DFT results

## La3Cd2As6 (C2/m)
DFT-r2SCAN results
5d-projected local density of states at the Fermi level per eV per lanthanum atom: 0.062
4f-projected local density of states at the Fermi level per eV per lanthanum atom: 0.029
4d-projected local density of states at the Fermi level per eV per cadmium atom: 0.001
4s-projected local density of states at the Fermi level per eV per arsenic atom: 0.011
4p-projected local density of states at the Fermi level per eV per arsenic atom: 0.12

## LaIn2Ga2 (No. 139)
DFT-r2SCAN results
5d-projected local density of states at the Fermi level per eV per lanthanum atom: 0.58
4f-projected local density of states at the Fermi level per eV per lanthanum atom: 0.17
5s-projected local density of states at the Fermi level per eV per indium atom: 0.087
5p-projected local density of states at the Fermi level per eV per indium atom: 0.16
4s-projected local density of states at the Fermi level per eV per gallium atom: 0.12
4p-projected local density of states at the Fermi level per eV per gallium atom: 0.23

## Ti7In3 (No. 12)
DFT-r2SCAN results
3d-projected local density of states at the Fermi level per eV per titanium atom: 0.74
5s-projected local density of states at the Fermi level per eV per indium atom: 0.014
5p-projected local density of states at the Fermi level per eV per indium atom: 0.19

## Pd8Si2Sb (C2/m)
DFT-r2SCAN results
4d-projected local density of states at the Fermi level per eV per palladium atom: 0.26
3p-projected local density of states at the Fermi level per eV per silicon atom: 0.40
5s-projected local density of states at the Fermi level per eV per antimony atom: 0.080
5p-projected local density of states at the Fermi level per eV per antimony atom: 0.47